wolframite-type GaTaO4 (P2/c), Li substituting for Ga, 1 in 4 by BEEF-vdW => net spin magnetization integrated over the cell 2 μ_B, largest local spin magnetic moment μ_spin 0.277 μ_B